DFT results

compound & space group & case & theory & result \\
\hline
Rb-Pt-Tl-In compound Rb$_{3}$Pt$_{4}$Tl$_{2}$In & Cmmm, no. 65 & - & r²SCAN & bulk modulus 48 GPa \\
manganese nickel silicide (Mn$_{3}$Ni$_{2}$Si) & Fd$\bar{3}$m, no. 227 & double counting: fixed, kelvin: 600 & PBEsol+DMFT at 600 K with a fixed double counting, paramagnetic & paramagnet's gap by DMFT 0.0 eV; paramagnet's largest lasting local moment along one axis by DMFT 3.5 μB; largest instantaneous local moment along one axis by DMFT 3.70 μB \\
Nb-Rh compound Nb$_{7}$Rh$_{6}$ & R$\bar{3}$m, no. 166 & - & r²SCAN & volume 16 Å³ per atom \\
Cs2Rb2KF5 & P42/m & metal: Ca, role: anode & r²SCAN & mean voltage with Ca down to 0.05 V 0.61 V; capacity for Ca down to 0.05 V 235 mAh/g; change of volume with Ca down to 0.05 V 159 % \\